First-principles data

With DFT (LDA), we obtain for the perovskite modification of TbScO$_3$ (stress-free, space group Pnma, pseudocubic axes a ≤ b ≤ c, single domain at 0 K and fixed strain) a static k-value in the a direction of 27.1, a b-axis static dielectric constant of 22.8 and a static relative permittivity along the c axis of 22.8.
Calculations on the perovskite modification of LaInO$_3$ (stress-free, space group Pnma, pseudocubic axes a ≤ b ≤ c, single domain at 0 K and fixed strain) with DFT-PBEsol yield a static k-value in the a direction of 31.0, a b-axis static dielectric constant of 24.0 and a static relative permittivity along the c axis of 24.0.
With r²SCAN+rVV10 with its own Born charges and ε∞, we obtain for perovskite SrTiO3 ((111) film at +1% biaxial strain, space group Cc, pseudocubic axes a ≤ b ≤ c, single domain at 0 K and fixed strain) (remark: this method missed its lab check; a very soft mode makes the permittivity uncertain normal to the film; functionals disagree over twofold along one direction; functionals disagree on how polar it is; the cell is polar, so this may be a frozen ferroelectric's response; omits the quantum motion that keeps real SrTiO3 non-polar) a static k-value in the a direction of 168, a b-axis static dielectric constant of 355 and a static relative permittivity along the c axis of 290.
With r²SCAN+rVV10 with its own Born charges and ε∞, we obtain for anatase TiO2 with 1 Sc for Ti and 1 interstitial H in 8 formula units (lowest arrangement found, stress-free, space group Cm, the ideal anatase cell's axes a ≤ b, single domain at 0 K and fixed strain) (remark: this method missed its lab check) a static k-value in the a direction of 51.4, a b-axis static dielectric constant of 49.5 and a static relative permittivity along the c axis of 22.9.
With DFT (LDA), we obtain for anatase-structured GeO$_2$ (stress-free, space group I41/amd, the ideal anatase cell's axes a ≤ b, single domain at 0 K and fixed strain) (remark: the same calculation in r2SCAN+rVV10 missed its lab check) a static k-value in the a direction of 12.3, a b-axis static dielectric constant of 12.3 and a static relative permittivity along the c axis of 8.24.
Calculations on the perovskite modification of RbTaO$_3$ (stress-free, space group Amm2, pseudocubic axes a ≤ b ≤ c, single domain at 0 K and fixed strain) with DFT-PBEsol (remark: the same calculation in r2SCAN+rVV10 missed its lab check; a very soft mode makes the permittivity uncertain along one axis; functionals disagree over twofold along one direction; functionals disagree on whether it's polar; the cell is polar, so this may be a frozen ferroelectric's response; its symmetry isn't settled; one mode may be slightly unstable; the soft mode is very sensitive to the pseudopotentials) yield a static k-value in the a direction of 12030, a b-axis static dielectric constant of 84.3 and a static relative permittivity along the c axis of 79.6.
Calculations on the perovskite modification of LaAlO$_3$ (stress-free, space group Imma, pseudocubic axes a ≤ b ≤ c, single domain at 0 K and fixed strain) with DFT-PBEsol yield a static k-value in the a direction of 26.1, a b-axis static dielectric constant of 27.0 and a static relative permittivity along the c axis of 27.1.
With r²SCAN+rVV10 with PBEsol's Born charges and ε∞, we obtain for the perovskite modification of BaSnO$_3$ (stress-free, space group Pm-3m, pseudocubic axes a ≤ b ≤ c, single domain at 0 K and fixed strain) a static k-value in the a direction of 18.3, a b-axis static dielectric constant of 18.3 and a static relative permittivity along the c axis of 18.3.
With r²SCAN+rVV10 with its own Born charges and ε∞, we obtain for a rutile-based superlattice of TiO$_2$ and SnO$_2$ layered parallel to the (001) plane (2 and 2 cation planes in turn, stress-free, space group P-421m, the ideal rutile cell's axes a ≤ b, single domain at 0 K and fixed strain) (remark: this method missed its lab check; undoped rutile TiO2 comes out much too soft) a static k-value in the a direction of 72.5, a b-axis static dielectric constant of 72.5 and a static relative permittivity along the c axis of 19.7.
Calculations on indium- and antimony-doped TiO$_2$ anatase (1 In and 1 Sb in place of titanium in 8 formula units) (lowest arrangement found, stress-free, space group P1, the ideal anatase cell's axes a ≤ b, single domain at 0 K and fixed strain) with r²SCAN+rVV10 with its own Born charges and ε∞ (remark: this method missed its lab check; the cell is polar, so this may be a frozen ferroelectric's response) yield a static k-value in the a direction of 54.0, a b-axis static dielectric constant of 58.2 and a static relative permittivity along the c axis of 20.7.
With DFT (LDA), we obtain for Ca$_2$TiO$_4$ (Ruddlesden-Popper) (stress-free, space group Pbca, the ideal Ruddlesden-Popper cell's axes a ≤ b, single domain at 0 K and fixed strain) (remark: the same calculation in r2SCAN+rVV10 missed its lab check) a static k-value in the a direction of 63.8, a b-axis static dielectric constant of 63.8 and a static relative permittivity along the c axis of 17.5.
With r²SCAN+rVV10 with its own Born charges and ε∞, we obtain for perovskite SmScO3 (stress-free, space group Pnma, pseudocubic axes a ≤ b ≤ c, single domain at 0 K and fixed strain) a static k-value in the a direction of 24.1, a b-axis static dielectric constant of 22.9 and a static relative permittivity along the c axis of 22.9.